DFT-HSE06 gives an O vacancy near the interface of monoclinic HfO₂(001) on amorphous SiO₂ (distance to interface 1 = 0.6 Å, in a-SiO₂, nearest neighbors 1 × Hf, 1 × Si) (remark: one site in one model; a metastable level; this method missed its lab check) an ε(+2/+1) − E_VBM (monoclinic HfO₂) of 4.87 eV, a (+2/+1) charge transition level below the CBM of monoclinic HfO₂ of 0.81 eV, a (+2/+1) charge transition level above the VBM of amorphous SiO₂ of 5.41 eV, a (+2/+1) charge transition level below the CBM of amorphous SiO₂ of 2.06 eV, an ε(+1/0) − E_VBM (monoclinic HfO₂) of 3.39 eV and a (+1/0) charge transition level below the CBM of monoclinic HfO₂ of 2.30 eV.